Computed values

With r2SCAN on r2SCAN+rVV10 geometries, we obtain for one NH3 molecule in amorphous GeO2 (at one cell's lowest site, centred 2.35 Å from the nearest atom of the undisturbed glass, closest contact N to Ge 2.09 Å) (remark: not checked against measurements; a learned potential made the glass) an E_sol (vs. free gas, < 0 if bound) of -0.97 eV.
Calculations on aluminum incorporated on the zirconium sublattice (AlZr) in ZrSi₂ (space group Cmcm) with PBEsol on r2SCAN geometries (remark: not checked against measurements) yield a heat of solution of aluminum (references: bulk Al and bulk Zr) of 3.92 eV.